Calculated properties

Calculations on orthorhombic KAuSe (space group Cmcm) with hybrid DFT (HSE06) yield a calculated smallest valence-to-conduction band separation at the same k-point of 3.15 eV. With hybrid DFT (HSE06), we obtain for tetragonal barium azide (space group I422) a calculated smallest valence-to-conduction band separation at the same k-point of 5.31 eV.